Computed values

AlGaSeS [Pm] was studied in SCAN+rVV10 (remark: doubtful: the cell isn't fully relaxed), where its hole mass (harmonic mean over directions) equals 0.471 m_e.